r2SCAN run on (10-11) La3Nd2Ge3 surface (P6_3/mcm) finished: E_vac − E_F = 2.84 eV
r2SCAN run on Dy(CN2)F (Cmcm) finished: volume = 11.7 Å³ per atom
r2SCAN run on Hf3TaPb2B6 (P3m1) finished: ρ = 11.84 g/cm3, cohesive energy (E_coh) = 6.52 eV/atom, electronic density of states at the Fermi level N(E_F) = 0.266 per eV per atom
r2SCAN run on (110) W7Zn surface (Im-3m) (remark: on the W3Zn side of (110), next to W) finished: energy barrier for H2 dissociation from the molecularly adsorbed state (r²SCAN) = 0.04 eV, r2SCAN energy of H2 fragments coadsorbed on neighboring sites = -1.75 eV, H2 dissociation TS energy (r2SCAN) = -0.69 eV
r2SCAN run on WAl6 (Cmcm) finished: volume = 16.7 Å³ per atom
r2SCAN run on NiHf2S4 (P-1) finished: volume = 18.9 Å³ per atom
r2SCAN run on Mn5Si3-type Zr5Si3 finished: ρ = 5.82 g/cm3, E_hull (compound itself excluded from the hull) = 22 meV per atom, cohesive energy (E_coh) = 6.17 eV/atom, electronic density of states at the Fermi level N(E_F) = 0.37 per eV per atom [experiment: density 5.99 g/cm³]
r2SCAN+rVV10 run on Pt3Rh4Se13 (P-3) finished: enthalpy of formation = -0.46 eV/atom
HSE06 run on MgZnBe2Se4 (Pc) finished: theoretical minimum direct band gap = 3.75 eV
r2SCAN run on (21-30) Pt5Al surface (P-62m) finished: surface energy γ = 1.61 J/m^2
r2SCAN run on Fr2Mo2O7 (P-1) finished: enthalpy of formation = -2.21 eV/atom
r2SCAN run on CoRh2Zn (P4/mmm) finished: net magnetic moment μ = 0.97 μ_B/atom